DFT results

Compound  Symmetry  Case  Theory  Remark  Result
ordered AlP0.75Sb0.25  Amm2  +1% uniaxial strain along [100]  vdW-DF3-opt2  -  E(ε) − E(0) 0.747 meV per atom; σ_uniaxial (tensile > 0) 1.065 GPa
TiPtSi  P6_3mc  -  PET-OMAD-S (machine-learned potential)  without LO-TO splitting  highest phonon wavenumber at q = 0 (without LO–TO splitting) 349 cm^-1
MoN2  P6_3/mmc  -  r2SCAN+rVV10  -  volume 9.4 Å³/atom
AgMn2AlO4  I-42m  -  r2SCAN  not the ground state  ρ_calc 4.971 g/cm³; mean nearest-neighbour distance 1.913 Å; unit cell dimension a 4.941 Å; lattice constant c 8.448 Å; avg. distance from Mn to its 4 NNs 2.063 Å
ordered Mg1.75Zn0.25Ge  P-43m  -  r2SCAN  -  lowest ω_opt(Γ) (< 0 if imaginary) 95.02 cm^-1
TaWMo2C4  P3m1  -  HSE06  doubtful: it includes the strain energy of another functional's geometry  ΔH_f -0.21 eV atom⁻¹
GaAl2P2As  P3m1  at 1 GPa  PET-OMat-S (machine-learned potential)  -  orientation-averaged phonon thermal conductivity at 300 K 38.87 W/m-K; lattice contribution to the thermal conductivity normal to the c axis at 300 K 42.62 W/m-K; lattice thermal conductivity parallel to c (300 K) 31.36 W/m-K; average κ_L at 300 K (isotopically pure) 39.42 W/m-K
ordered CaI0.5Cl1.5  Cm  -  PET-MAD-S 1.6+D3(BJ) (machine-learned potential)  -  Hill-averaged shear modulus G_H 8.58 GPa; Hill-averaged Young's modulus 21.57 GPa; ω_max(Γ) of the simulation cell 282.1 cm^-1; excess enthalpy over a mechanical mixture of R-3m CaI2 and R-3m CaCl2 11.25 meV per atom; isotropic Poisson ratio (VRH) 0.257